Simulation summary

crystal & space group & method & volume [Å³ per atom] \\
\hline
Ta2WB2 & No. 59 & DFT-r2SCAN & 12.2 \\